Compound	System	Functional	Remark	Result
reaction MoH2(EtCp)2* → MoH2(cyclo[C(CHCH3)CHCHCHCH])(EtCp)* + H* on Mo(110) precovered with 1.7 (EtCp) per nm²	simulation cell of 1.75 nm² in the surface plane	harmonic transition-state theory on r²SCAN+rVV10//rev-vdW-DF2	the same calculation in rev-vdW-DF2 missed its lab check on clean surfaces' barriers; may be too fast, as any rise to the separated fragments isn't counted	log10 of the reactive uptake coefficient at 300 °C, excluding site blocking by the layer 0.0
RuCl2(CO)3* → RuCl(CO)3* + Cl* on Ru(0001) already carrying 7.9 × 10¹⁴ CO/cm²	1.02 nm² cell	harmonic transition-state theory on RPBE//rev-vdW-DF2	may be too fast, as any rise to the separated fragments isn't counted	log10 of the reactive uptake coefficient at 300 °C, excluding site blocking by the layer -21.3
reaction Rh(acac)(cod)* → Rh(CH3C(O)CHC(CH2)O)(cod)* + H* on Rh(211) precovered with 5.6 Al per nm²	1.78 nm² cell, acac: acetylacetonate, cod: 1,5-cyclooctadiene	harmonic transition-state theory on r²SCAN+rVV10//rev-vdW-DF2	the same calculation in rev-vdW-DF2 missed its lab check on clean surfaces' barriers; the slab's lower magnetic state isn't used; may be too fast, as any rise to the separated fragments isn't counted	log10 of the reaction probability per incident gas molecule at 300 °C 0.0
reaction N2H4* → 2 NH2* on Ir(111) precovered with 2.5 Me-amd per nm²	1.61 nm² cell, Me-amd: N,N'-dimethylacetamidinate	harmonic transition-state theory on rev-vdW-DF2	this method missed its lab check on clean surfaces' barriers; any barrier to entering the layer is left out	log10 of the reactive uptake coefficient at 300 °C, excluding site blocking by the layer 0.0
reaction Ni(acac)2* → Ni(CH3C(O)CC(CH3)O)(acac)* + H* on Al/Ni-terminated NiAl(110) precovered with 4.9 C2H5 per nm²	1.64 nm² cell, acac: acetylacetonate	harmonic transition-state theory on RPBE//rev-vdW-DF2	may be too fast, as any rise to the separated fragments isn't counted	log10 of the reactive uptake coefficient at 300 °C, excluding site blocking by the layer -48.7
Si$_3$H$_8$* → SiH$_3$SiHSiH$_3$* + H* on Si-terminated RhSi(011) (MnP type, b < a < c) with 10.1 F nm⁻² preadsorbed	simulation cell of 1.58 nm² in the surface plane	harmonic transition-state theory on r²SCAN+rVV10//rev-vdW-DF2	the same calculation in rev-vdW-DF2 missed its lab check on clean surfaces' barriers; the layer has a lower arrangement that the search missed; the surface itself rearranges; counts from the reactant's rearranged layer; the top may be too high, as its layer is in a higher form than the reactant's; may include a further rebuilding of the surface; any barrier to entering the layer is left out; DFT didn't follow the whole path	log10 of the reactive uptake coefficient at 300 °C, excluding site blocking by the layer 0.0
reaction Ti(N(CH3)2)2Cl2* → Ti(CH3NCH2)(N(CH3)2)Cl2* + H* on Si-terminated C54-TiSi2(111) precovered with 8.8 Cl per nm²	simulation cell of 1.36 nm² in the surface plane	harmonic transition-state theory on RPBE//rev-vdW-DF2	the barrier may be too high, as the path starts above the reactants' lowest state; the surface itself rearranges; counts from the reactant's rearranged layer; the top may be too high, as its layer is in a higher form than the reactant's; the search may have missed a lower arrangement of the layer; may include a further rebuilding of the surface; may be too fast, as any rise to the separated fragments isn't counted	log10 of the reactive uptake coefficient at 300 °C, excluding site blocking by the layer -28.0
reaction Sc(MeCp)3* → Sc(MeCp)2* + (MeCp)* on Al/Sc-terminated Al3Sc(111) precovered with 3.4 C2H5 per nm²	simulation cell of 2.03 nm² in the surface plane	harmonic transition-state theory on RPBE//rev-vdW-DF2	the barrier may be too high, as the path starts above the reactants' lowest state; only an estimate, as no saddle converged; may be too fast, as any rise to the separated fragments isn't counted	log10 of the reactive uptake coefficient at 300 °C, excluding site blocking by the layer -37.6